DFT results

r²SCAN run on Ga2In2PSb3 (space group P-4m2) finished: formation energy = -0.24 eV per atom